Computed values

crystal, symmetry, system, method, remark, isotropic part of the ²⁹Si hyperfine tensor [MHz], axial component b of the ²⁹Si hyperfine tensor (A∥ = a + 2b) [MHz]
4H-SiC, -, "Cl-B pair (Cl(C)–B(Si)), 4H polytype, charge -1, spin 1/2, on the hexagonal site of C and the quasi-cubic site of Si, about C1 symmetry, nucleus: Si with 4 C at 1.88 to 1.89 Å, 2.68 Å from the atom with the most spin", hybrid DFT (HSE06), "rough, as it's sensitive to the k-mesh; the isotropic part lacks core polarization", -32.3, -1.31
β-Si₃N₄, -, "vacancy-Hf pair (V(N)–Hf(Si)), charge -2, spin 1/2, on the N site with 3 Si at a mean 1.74 Å, about Cs symmetry, nucleus: Si with 4 N at 1.68 to 1.75 Å, 3.29 Å from the atom with the most spin", r²SCAN on HSE06 geometries, the isotropic part lacks core polarization, -40.9, -1.79
diamond cubic Si, Fd-3m, "Au on Si's site next to Sb on Si's site, charge -1, spin 1/2, about Cs symmetry, nucleus: Si with 4 Si at 2.34 to 2.36 Å, 5.82 Å from the atom with the most spin, mean of 2 alike", r²SCAN on HSE06 geometries, the isotropic part lacks core polarization, -12.2, -2.03